Computed values

HSE06 ΔSCF on r2SCAN+rVV10 geometries run on bare α-Al2O3(0001), C atom (bonded to 3 H and Si; C-Si 1.85 Å; one of 2 alike) of intact adsorbed SiMe3(OMe), coverage 0.73 per nm² (remark: its lab check passed, but had no case like this; at best metastable, as a reacted form is lower) finished: carbon 1s ionisation energy referred to the adsorbate-free surface's vacuum level after calibration against a single measured line = 289.54 eV